DFT results

When Be_Si-B_Si in 4H-carborundum in P6_3mc (4H polytype, charge 0, spin 1/2, on the hexagonal site of Si and the hexagonal site of Si, about C1 symmetry, nucleus: Si with 4 C at 1.86 to 1.90 Å, 1.86 Å from the atom with the most spin) is calculated with DD-PBE0 on HSE06 geometries (remark: the cell is far too small for this state; the isotropic part lacks core polarization), the Si-29 contact hyperfine constant is 7.61 MHz and the A_dip(²⁹Si) (A∥ = A_iso + 2A_dip) is -0.12 MHz.